Calculated properties

Task: estimate the AM05 result for rhombohedral BaSrMn2F12 (space group R-3m, No. 166) (remark: doubtful: it includes the strain energy of another functional's geometry).
Answer: mixing energy relative to SrMnF6 and BaMnF6 in the R-3m structure 0.306 meV/atom